DFT results

1. Ti4Zn2CN in P-3m1: DFT-r2SCAN unscreened plasma energy of free electrons 3.82 eV, least unscreened plasma energy over polarisations 1.99 eV, lowest plasmon 14.66 eV, sunlight absorbed by an opaque piece 46 %, daylight through a 10 nm film 30 %, width of hyperbolic range 0.00 eV
2. Ge₂In₆Rh in P6̄2m, #189: DFT-r2SCAN nearest neighbours (Rh–In) 2.80 Å, nearest neighbours (In–Ge) 2.83 Å
3. C₂CrFeLa in I4̄m2, #119: DFT-r2SCAN interband ε2 (0.5 eV) 37, interband ε2 (0.75 eV) 36, interband ε2 (1 eV) 32, interband ε2 (1.25 eV) 25, interband ε2 (1.5 eV) 22, interband ε2 (2 eV) 16
4. AlScSnZn in Pmmm, #47: DFT-r2SCAN mean Bader charge (Sc) 1.35 e, mean Bader charge (Zn) -0.42 e, mean Bader charge (Al) 0.07 e, mean Bader charge (Sn) -1.00 e
5. ordered Ba₀.₇₅Ca₀.₂₅Ag in P4/mmm, #123: DFT-r2SCAN field gradient Vzz (Ca) 2.99 ×10²¹ V/m², field gradient's asymmetry (Ca) 0.00, quadrupole coupling size (Ca) 2.95 MHz, highest NQR line (Ca) 0.632 MHz
6. KUSbO6 in Ima2: DFT-r2SCAN electrons per atom (filled shells, Sb 5s) 0.7, band centre from the valence band top (filled shells, Sb 5s) -7.88 eV, electrons per atom (filled shells, Sb 5p) 1.0, band centre from the valence band top (filled shells, Sb 5p) -4.52 eV, electrons per atom (filled shells, O 2p) 4.8, band centre from the valence band top (filled shells, O 2p) -2.14 eV
7. Rh₂S₃Sn₃ in R3̄, #148, Mössbauer signal from 119Sn nuclei: DFT-r2SCAN mean isomer shift against CaSnO3 or SnO2 2.18 mm/s
8. B₂CaO₆Sc in R3̄, #148: DFT-r2SCAN formation energy -2.9 eV per atom
9. CuF₆InNi in P3̄1c, #163: r²SCAN+U largest spin moment within a sphere 1.73 μB
10. VRhPt4 in Cmc21: DFT-r2SCAN nearest neighbours (Pt–Pt) 2.65 Å, nearest neighbours (V–Pt) 2.65 Å, nearest neighbours (V–Rh) 2.65 Å, nearest neighbours (Rh–Pt) 2.66 Å
11. C₂₃H₁₄O₃ in P1̄, #2: r²SCAN+rVV10 shifted to the HSE06 gap refractive index at 589 nm (at 8° from a) 1.77, refractive index at 589 nm (at 39° from b) 1.98, refractive index at 589 nm (at 20° from c) 2.11
12. Mg₆SnZn in P4/mmm, #123: DFT-r2SCAN unscreened plasma energy of free electrons 6.97 eV, lowest plasmon 11.95 eV, plasmonic quality −ε1/ε2 at 633 nm 1.2, sunlight absorbed by an opaque piece 20 %, daylight through a 10 nm film 17 %, width of hyperbolic range 0.00 eV
13. AgCaLaSe₃ in P2₁/m, #11: r²SCAN+rVV10 hole mass (along b) 0.35 m_e, hole mass (along a) 5.9 m_e
14. LiInF4 in Pbcn: DFT-r2SCAN bulk over shear modulus 1.97, longitudinal sound speed 5.09 km/s, transverse sound speed 2.80 km/s, mean sound speed 3.12 km/s, Debye temperature 412 K, minimum lattice thermal conductivity 1.2 W/(m K)
15. Ra2AmSbO6 in R-3m: DFT-r2SCAN effective density of valence states at 300 K 2.2e+20 per cm³, distance to the next valence band of its spin 0.00 eV, distance to the valence top of the other spin 2.35 eV
16. GeLa₂Rh₃ in R3̄m, #166: DFT-r2SCAN mean Bader charge (La) 1.32 e, mean Bader charge (Rh) -0.81 e, mean Bader charge (Ge) -0.23 e
17. LiNbSe₃ in Cc, #9: DFT-r2SCAN energy above hull 47 meV/atom, cohesive energy 4.12 eV/atom, density 4.63 g/cm³
18. GaNiO₄Sc in Imma, #74: r²SCAN+U electron mass (along a) 0.42 m_e, electron mass (along b) 0.48 m_e, electron mass (along c) 0.55 m_e
19. Rh₄RuSc₅ in P4/mmm, #123: DFT-r2SCAN nearest neighbours (Sc–Rh) 2.75 Å, nearest neighbours (Sc–Ru) 2.75 Å
20. YNb2B6 in P6/mmm: DFT-r2SCAN (remark: metallic, and in good metals electrons carry most of the heat) electronic thermal conductivity by Wiedemann Franz at 300 K 65 W/(m K), bulk over shear modulus 1.20, longitudinal sound speed 9.10 km/s, transverse sound speed 5.72 km/s, mean sound speed 6.30 km/s, Debye temperature 870 K, minimum lattice thermal conductivity 2.5 W/(m K)
21. GdH₈N₄Na in C2/c, #15: r²SCAN shifted to the HSE06 gap refractive index at 589 nm (at 9° from c) 1.69, refractive index at 589 nm (nearly perpendicular to the bc plane) 1.74, refractive index at 589 nm (along b) 1.74
22. V12IrPt3 in Pmmm: DFT-r2SCAN states at the Fermi level per eV per atom of its element (V 3d) 1.16, states at the Fermi level per eV per atom of its element (Ir 5d) 0.36, states at the Fermi level per eV per atom of its element (Pt 5d) 0.45
23. C₉H₁₃ClN₂O₂ in P1̄, #2: r²SCAN+rVV10 electrons per atom (filled shells, N 2p) 3.6, band centre from the valence band top (filled shells, N 2p) -6.30 eV, electrons per atom (filled shells, Cl 3p) 5.7, band centre from the valence band top (filled shells, Cl 3p) -1.85 eV
24. Cu₄Ti₂Zn₃ in P3̄m1, #164: DFT-r2SCAN permittivity at 633 nm (ε1) 0.63, permittivity at 633 nm (ε2) 14